Computed values

## Co, film with its surfaces parallel to the (110) planes, ~8 Å thick, outermost Co replaced by Ir
PBE+rVV10L results
calculated band gap: 0.00 eV

## MgZn4S3Se2 (space group R3m)
PBE results
calculated widest gap near the Fermi level: 1.439 eV
calculated gap between filled and empty levels: 1.439 eV

## CuZnO2, film with its surfaces parallel to the (110) planes, ~8 Å slab cut parallel to {110} of the tetragonal parent structure, with Ge occupying the outermost Cu sites
HSE03 results
calculated band gap: 2.34 eV

## La4S3Te3 (space group Cm), I at the Te position (site 3 of 3), sublattice concentration 1/9
vdW-DF-cx results
remark: doubtful
net spin moment of the cell: 0.025 μB
largest spin moment on one atom: 0.002 μB